HfZrGe2O8 (C222) / GGA-PBE / lowest optical phonon at the zone centre (negative if imaginary) 106.9 cm⁻¹
NiRu2Zn (P4/mmm) / MACE-MPA-0 (machine-learned potential) / lowest optical phonon at the zone centre (negative if imaginary) 56.47 cm⁻¹
Ag2AlGaS4 (I-4) / r²SCAN / lowest optical phonon at the zone centre (negative if imaginary) 36.00 cm⁻¹
marcasite-type nickel diantimonide, (010)-plane biaxial strain: -1.6% / GGA-PBEsol / lowest optical phonon at the zone centre (negative if imaginary) 90.08 cm⁻¹